We ran rev-vdW-DF2 on an ordered monolayer of the alkyne C8H6 (R-C≡CH → RCC* + ½ H2, R = phenyl) on bare RuAl(110) (3.19 molecules per nm², 2 per cell) (remark: this kind of calculation missed its lab check; r2SCAN+rVV10's magnetism here may be an artefact; such tilts were far too large) and found that its mean tilt of the tails from the surface normal is 34 degrees. When an ordered monolayer of the carboxylic acid C13H26O2 (R-COOH → RCOO* + H*, R = dodecyl, H* on a surface anion) on adsorbate-free rutile-type TiO<sub>2</sub>(110) (packing density 3.49 molecules/nm², 2 per supercell) is calculated with rev-vdW-DF2 (remark: this kind of calculation missed its lab check; sensitive to the slab's thickness; such tilts were far too large), the mean tilt of the tails from the surface normal is 50 degrees. We ran rev-vdW-DF2 on an ordered monolayer of the thiol C12H10S (R-SH → RS* + H*, R = biphenyl-4-yl, H* on a surface anion) on bare wurtzite ZnO(10-10) (2.39 molecules per nm², 2 per cell) (remark: this kind of calculation missed its lab check; such tilts were far too large) and found that its mean tilt of the tails from the surface normal is 65 degrees. We ran rev-vdW-DF2 on an ordered monolayer of the alkyne C14H26 (R-C≡CH → RCC* + ½ H2, R = dodecyl) on clean tantalum (110) surface (packing density 3.72 molecules/nm², 2 per supercell) (remark: this kind of calculation missed its lab check; such tilts were far too large) and found that its mean tilt of the tails from the surface normal is 49 degrees. When an ordered monolayer of the sulfonic acid C4H10O3S (R-SO3H → RSO3* + H*, R = butyl, H* on a surface anion) on pristine AlN(10-10) (packing density 2.59 molecules/nm², 2 per supercell) is calculated with rev-vdW-DF2 (remark: this kind of calculation missed its lab check; such tilts were far too large), the mean tilt of the tails from the surface normal is 58 degrees. When an ordered monolayer of the thiol C10H5F17S (R-SH → RS* + ½ H2, R = 1H,1H,2H,2H-perfluorodecyl) on pristine ZrN(100) (packing density 3.18 molecules/nm², 2 per supercell) is calculated with rev-vdW-DF2 (remark: this kind of calculation missed its lab check; such tilts were far too large), the mean tilt of the tails from the surface normal is 38.5 degrees. When an ordered monolayer of the carboxylic acid C5H10O2 (R-COOH → RCOO* + H*, R = butyl, H* on a surface anion) on pristine RuO<sub>2</sub>(110) (packing density 5.1 molecules/nm², 2 per supercell) is calculated with rev-vdW-DF2 (remark: this kind of calculation missed its lab check; r2SCAN+rVV10's magnetism here may be an artefact; such tilts were far too large; not every molecule is bonded to the surface; protons moved, so the layer isn't quite the equation's product; without spin, though the layer may be magnetic), the mean tilt of the tails from the surface normal is 34 degrees.